Computed values

compound  space group  system  method  remark  result
SrTa2O6  P4/mmm  -  DFT-r2SCAN  -  lowest optical phonon at the zone centre (negative if imaginary) 65.18 cm⁻¹; mean electronic relative permittivity 4.707; mean lattice thermal conductivity at 300 K 8.575 W/(m K); lattice thermal conductivity across the c axis at 300 K 9.956 W/(m K); mean lattice thermal conductivity at 300 K with a single isotope of each element 8.582 W/(m K); long-wavelength refractive index (mean over directions) 2.170
O12Pb5Sn3  No. 1  +1% biaxial (001) strain at constant perpendicular cell length  DFT-HSE06  -  calculated smallest direct gap 1.785 eV
GeO4Si  No. 82  cell parameters taken from SnSiO4  HSE12  -  calculated smallest direct gap 6.747 eV
Ge2BiGaTe5  Cm  on the lattice of Ge2BiSbTe5  optB88-vdW  -  calculated band gap 0.33 eV
Cu2Pt3  No. 166  -  DFT-HSE06  -  volume 14.0 Å³ per atom
GaIn3Se4  No. 160  biaxially strained by +3% in the (0001) plane  evGW0@r²SCAN  -  calculated band gap 0.60 eV
Hg5SeTe4  No. 44  -  PET-OMat-S (machine-learned potential)  -  lowest optical phonon at the zone centre (negative if imaginary) 19.49 cm⁻¹
BrOSr  No. 12  -  MACE-MPA-0+D3(BJ) (machine-learned potential)  -  formation energy -2.31 eV per atom
spinel zinc gallium oxide  No. 227  -1% uniaxial strain parallel to [111]  PET-OMat-S (machine-learned potential)  -  volume 10.8 Å³ per atom
CdHg2MgSe4  No. 121  -  DFT-PBEsol  without LO-TO splitting  highest zone-center phonon frequency 271 cm⁻¹
BaZrAs2O8  P-3  -  SevenNet-0 (machine-learned potential)  -  formation energy -2.19 eV per atom
NaO3 (sodium ozonide)  No. 44  -  revTPSS  -  calculated band gap 0.00 eV
IrTi5  No. 65  -  DFT-PBEsol  -  longitudinal speed of sound in a polycrystal 5.375 km/s; transverse speed of sound in a polycrystal 2.673 km/s; elastic Debye temperature 356.7 K
BaO6PtW  No. 149  -  DFT (LDA)  -  mean electronic relative permittivity 5.181; long-wavelength refractive index (mean over directions) 2.276; birefringence (extraordinary less ordinary index) -0.562
Al2SeSi  No. 122  -  DFT-HSE06  -  calculated smallest direct gap 1.995 eV
GeSiTi  No. 123  cell parameters taken from WGeSi  vdW-DF2  -  calculated band gap 0.00 eV
MgSb2Zn2  No. 164  -  DFT-HSE06  -  density of states within about 0.2 eV of the Fermi level 0.086 states/eV per atom
CrTa3  No. 223  -  DFT-PBEsol  -  density of states within about 0.2 eV of the Fermi level 0.957 states/eV per atom; spin polarisation near the Fermi level -16.51 %; largest spin moment on one atom 1.331 μB
Au2CdF8  No. 12  -  r²SCAN+rVV10  -  lowest optical phonon at the zone centre (negative if imaginary) -32.25 cm⁻¹
CdPb4S2Se3  No. 44  -  DFT-HSE06  doubtful  hole mass (harmonic mean over directions) 0.725 m_e
AlAu  No. 62  -  DFT-HSE06  without LO-TO splitting  highest zone-center phonon frequency 348 cm⁻¹
GeLaO6Ta  No. 163  -  DFT-PBEsol  -  static dielectric constant 24.0
At3Cd  No. 5  -  DD-PBE0  -  calculated smallest direct gap 2.522 eV
BaGa2N4Si  No. 121  -  DFT-HSE06  -  calculated smallest direct gap 1.575 eV